Calculated properties

According to MVS, Zr2VCo2Cu [C2/m] has an average DOS within approximately ±0.4 eV of the Fermi level of 1.041 states/eV per atom.
At the r2SCAN level, ZrNbMoN3 [P-3m1] shows an average DOS within approximately ±0.4 eV of the Fermi level of 0.397 states/eV per atom.
At the PBEsol level, Mg19Sn2In3 [P1] (dopants on nearby sites) shows an average DOS within approximately ±0.4 eV of the Fermi level of 0.425 states/eV per atom.
According to PBEsol, Al substituting for Ni (9-fold site) in GdNiZn [P31m] (1 in 9) has an average DOS within approximately ±0.4 eV of the Fermi level of 0.740 states/eV per atom, a spin polarisation in the vicinity of the Fermi level of -3.09 %, a total magnetic moment per cell of 64.43 μB and a largest local spin magnetic moment μ_spin of 6.994 μB.
According to PBEsol, a neutral Au vacancy (5-fold site) in Ba2Au3Sn4Ge [P-4m2] (30-atom cell) has an average DOS within approximately ±0.4 eV of the Fermi level of 0.404 states/eV per atom.
According to SG4, lead incorporated on the magnesium sublattice (12-fold site) in Mg9LaGa3 [P-1] (1/18 substitution) has an average DOS within approximately ±0.4 eV of the Fermi level of 0.419 states/eV per atom.
At the PBEsol level, SrCa4Au2 [P21/m] shows an average DOS within approximately ±0.4 eV of the Fermi level of 0.836 states/eV per atom, an arithmetic mean of the Voigt and Reuss shear moduli of 10.70 GPa, a VRH Young's modulus of 28.54 GPa, a ν_VRH of 0.334, a vL (polycrystal) of 2.969 km/s and a shear sound speed (polycrystalline) of 1.484 km/s.
At the r2SCAN level, LaAu2ZnAl2 [C2/m] shows an average DOS within approximately ±0.4 eV of the Fermi level of 0.440 states/eV per atom.